Simulation summary

| formula | symmetry | case | theory | remark | result |
|---|---|---|---|---|---|
| cubic InPd2Ti(110) slab | Fm-3m | 11.2 Å thick layer | optB88-vdW | doubtful: it includes the strain energy of another functional's geometry | surface energy per unit area 1.4 J/m^2 |
| rhombohedral TaTiCN(11-20) slab | R3m | 9.2 Å thick layer | BEEF-vdW | - | E_vac − E_F 3.9 eV |
| Cr4AuGeC2 | P-6m2 | - | PBEsol | - | elastic stiffness constant C33 353.8 GPa; elastic stiffness constant C44 73.45 GPa; Poisson's ratio from the Hill-averaged bulk and shear moduli 0.325; polycrystalline longitudinal elastic wave velocity v_l 6.031 km s⁻¹; speed of sound (shear waves, polycrystal) 3.074 km s⁻¹; Debye temperature from elastic constants 459.1 K |
| Y8SiAs4S3 | R-3m | neutral As vacancy (site 1 of 2), 32-atom cell, from the pure elements | MACE-MPA-0 (machine-learned potential) | - | formation energy E_f 3.5 eV |